Simulation summary

formula; symmetry; method; remark; γ_surf [J m⁻²]
Tm2BiO2(105) surface; I4/mmm, no. 139; r2SCAN; -; 1.09
Cs4Cd2GeSiTe8(11-1) surface; Cc, no. 9; r2SCAN+rVV10; -; 0.26
SnGe2O6(11-21) surface; P321, no. 150; r2SCAN; -; 1.45
Ni2WMoSe4Cl4(10-12) surface; P-6m2, no. 187; r2SCAN+rVV10; may be polar; 0.96